Calculated properties

compound & space group & theory & ρ [g/cm3] & decomposition energy ΔEd (compound minus competing phases) [meV per atom] & cohesive energy per atom [eV per atom] \\
\hline
Ba2GeTe2Se2 & P21/m & r²SCAN+rVV10 & 5.34 & -10 & 4.16 \\